Calculated properties

Si0.5Ge0.5(100)(2×1) with one F per dimer atom, etch step F(g) → F (on its neighbour Si), with none of the surface's bonds parted, though Ge-Si is stretched to 3.0 Å (the first reaction of F• near the Si-Si back bond of (*GeF)(*Si)2SiF), near the site: one Si atom starts bonded to Si at 2.35, Ge at 2.39, Ge at 2.40, Ge at 2.40 Å, 1.22 nm² cell; r²SCAN+rVV10 (remark: its electronic state is in doubt; one random arrangement of the alloy); zero-point correction to the reaction energy (from the separated reactants to the product) 0.05 eV